formula  symmetry  method  cell volume per atom [Å³ per atom]
Mg4InV3P16O48  P-1, triclinic  r2SCAN+U  12.4